DFT results

[BEEF-vdW] full-Heusler MnCo2Sn, Pb_Sn, 1 in every 8 substituted: average DOS within approximately ±0.4 eV of the Fermi level = 0.468 states/eV per atom, degree of spin polarisation around E_F = 39.43 %, total spin moment m_s of the cell = 40.41 μB, highest spin magnetic moment among all atomic sites = 3.234 μB
[HSE06] Au-Ag-In compound Au3Ag2In4 (P3m1), neutral In_Ag (10-fold site), calculated in a cell of 36 atoms: average DOS within approximately ±0.4 eV of the Fermi level = 0.298 states/eV per atom
[vdW-DF3-opt1] Ba2Ag3In4Ga (C222), Pb substituting for In (site 3 of 3), 1 in 12: average DOS within approximately ±0.4 eV of the Fermi level = 0.554 states/eV per atom
[PBEsol] Y-Pd-Cu compound Y5PdCu4 (P4/mmm): average DOS within approximately ±0.4 eV of the Fermi level = 0.726 states/eV per atom
[r2SCAN] Ti8PbSi3N4 (R-3m): average DOS within approximately ±0.4 eV of the Fermi level = 0.686 states/eV per atom
[GAM] TaW3S4Se4 (Pm): average DOS within approximately ±0.4 eV of the Fermi level = 0.287 states/eV per atom
[r2SCAN] L10 MnAl, Sb_Mn, 1 in every 16 substituted: average DOS within approximately ±0.4 eV of the Fermi level = 0.519 states/eV per atom, degree of spin polarisation around E_F = -29.68 %, highest spin magnetic moment among all atomic sites = 3.222 μB
[r2SCAN] niobium cobalt phosphide Nb4CoP (P4/mcc): average DOS within approximately ±0.4 eV of the Fermi level = 0.819 states/eV per atom
[vdW-DF] yttrium zinc selenide Y4ZnSe3 (I4/mmm), neutral v_Se (site 1 of 2), calculated in a cell of 32 atoms: average DOS within approximately ±0.4 eV of the Fermi level = 0.553 states/eV per atom
[WC] AuIn2 (Fm-3m), Y substituting for In, 1 in 16: average DOS within approximately ±0.4 eV of the Fermi level = 0.364 states/eV per atom
[r2SCAN] Y-Pt-Cu compound Y3Pt8Cu (P1): average DOS within approximately ±0.4 eV of the Fermi level = 0.542 states/eV per atom
[r2SCAN] Nb-Sn compound Nb2Sn (I4/mmm), neutral v_Nb, calculated in a cell of 27 atoms: average DOS within approximately ±0.4 eV of the Fermi level = 0.548 states/eV per atom
[PBEsol] strontium manganese germanide SrMn2Ge2 (Fmmm) (remark: doubtful: it relaxed to a cell whose proportions differ from the given one's by over 8%): average DOS within approximately ±0.4 eV of the Fermi level = 0.600 states/eV per atom, degree of spin polarisation around E_F = -34.82 %, polycrystalline shear modulus in the Voigt-Reuss-Hill approximation = 53.62 GPa, aggregate Young's modulus Y (VRH) = 129.9 GPa, highest spin magnetic moment among all atomic sites = 2.206 μB, Hill-averaged Poisson ratio = 0.211
[PBEsol] Fe-Ir-Mn-Ga compound FeIrMnGa (F-43m): average DOS within approximately ±0.4 eV of the Fermi level = 0.911 states/eV per atom, degree of spin polarisation around E_F = -17.08 %, highest spin magnetic moment among all atomic sites = 2.839 μB, MCA energy (positive for easy-axis anisotropy) = 0.000 meV atom⁻¹, magnetocrystalline anisotropy constant K (K > 0 for an easy axis) = 0.000 MJ/m³, orbital magnetic moment of the most magnetic element = 0.050 μB
[HSEsol] tantalum tungsten oxide Ta3WO6 (R3) (remark: doubtful: the cells may differ in a second way, such as a distortion that only some of them made, so their differences needn't come from the stated change): average DOS within approximately ±0.4 eV of the Fermi level = 0.384 states/eV per atom
[PBEsol] Cu-Sn compound Cu3Sn (P63/mmc), Pt_Sn, 1 in every 6 substituted: average DOS within approximately ±0.4 eV of the Fermi level = 0.311 states/eV per atom
[HSE06] calcium platinum nickel silicide Ca2Pt3NiSi4 (P-4m2), neutral Si_i, calculated in a cell of 30 atoms: average DOS within approximately ±0.4 eV of the Fermi level = 0.310 states/eV per atom
[PBEsol] Ga2AlAsP2 (C2): average DOS within approximately ±0.4 eV of the Fermi level = 0.327 states/eV per atom
[LDA] Zr-Ta-Nb compound ZrTaNb2 (P4/mmm), W_Nb, 25% W substitution: average DOS within approximately ±0.4 eV of the Fermi level = 1.369 states/eV per atom
[PBEsol] magnetite (Fe3O4) (Fd-3m), Si_O, 12.5% Si substitution (remark: doubtful: the cells may be in different spin or electronic states, so their differences needn't come from the stated change): average DOS within approximately ±0.4 eV of the Fermi level = 0.829 states/eV per atom, degree of spin polarisation around E_F = -37.46 %, total spin moment m_s of the cell = 10.88 μB, highest spin magnetic moment among all atomic sites = 3.498 μB
[r²SCAN+rVV10] molybdenum chromium carbide MoCrC (P3m1): average DOS within approximately ±0.4 eV of the Fermi level = 0.689 states/eV per atom
[LDA] Sn2Si9C (P3m1), P_Si (site 6 of 9), 1 in every 27 substituted: average DOS within approximately ±0.4 eV of the Fermi level = 0.221 states/eV per atom
[r2SCAN] lithium calcium zirconium arsenide Li2CaZrAs4 (P4mm), Mg_Li, 25% Mg substitution: average DOS within approximately ±0.4 eV of the Fermi level = 0.235 states/eV per atom
[WC] pyrite IrO2: average DOS within approximately ±0.4 eV of the Fermi level = 0.615 states/eV per atom